First-principles data

crystal; space group; case; theory; result
SrLa3Al8; P3m1; -; r²SCAN; "single-crystal elastic constant C11 128 GPa; single-crystal elastic constant C12 30.9 GPa; single-crystal elastic constant C13 42.8 GPa; single-crystal elastic constant C33 95.5 GPa; single-crystal elastic constant C44 39.8 GPa; single-crystal elastic constant C14 0.3 GPa"
CrRuIrAl; F-43m; 99Ru Mössbauer spectrum; r²SCAN; "isomeric shift of ruthenium referred to Ru metal -0.31 mm/s; Mössbauer quadrupole coupling of ruthenium -0.02 mm/s; V_zz(Ru) -0.27 ×10²¹ V/m²; EFG asymmetry parameter η at the Ru site 0.74"
Sc5ZnSn3; #193; -; r²SCAN; "N_3d(E_F) of Sc in states/(eV·Sc atom) 1.08; N_3d(E_F) of Zn in states/(eV·Zn atom) 0.009; N_5s(E_F) of Sn in states/(eV·Sn atom) 0.010; N_5p(E_F) of Sn in states/(eV·Sn atom) 0.098"
Ti3Ni2Pd2Sb4; Pm; -; r²SCAN; "mean net atomic charge of Ti from Bader analysis 1.36 e; mean net atomic charge of Ni from Bader analysis -0.44 e; mean net atomic charge of Pd from Bader analysis -0.65 e; mean net atomic charge of Sb from Bader analysis -0.48 e"
VW6Mo5; #71; -; r²SCAN; compression modulus 291 GPa
EuRuGe; P4/nmm; -; r²SCAN; "n(Eu 5d) per atom summed over filled states 1.6; Eu 5d-band center vs. E_F (occupied states) -2.69 eV; n(Eu 4f) per atom summed over filled states 6.8; Eu 4f-band center vs. E_F (occupied states) -0.42 eV; n(Ru 4d) per atom summed over filled states 7.4; Ru 4d-band center vs. E_F (occupied states) -2.22 eV"
Sr3Mn2O7; #139; -; r2SCAN+U shifted to the HSE06 gap; "refractive index for 589 nm light polarised normal to the c axis 2.62; refractive index for 589 nm light polarised parallel to the c-axis 2.51"
SnSeS; #12; -; r2SCAN+rVV10; "single-crystal elastic constant C44 45.5 GPa; single-crystal elastic constant C55 11.5 GPa; single-crystal elastic constant C66 8.4 GPa; single-crystal elastic constant C15 0.2 GPa; single-crystal elastic constant C25 -0.6 GPa; single-crystal elastic constant C35 -20.0 GPa"